DFT results

compound  case  method  work function [eV]
full-Heusler NbNi2Sn (110)  13.0 Å slab  DFT (r2SCAN)  4.60